vdW-DF3-opt2 gives CrB-type YSi (Cmcm) a lowest optical phonon at the zone centre (negative if imaginary) of 146.6 cm⁻¹.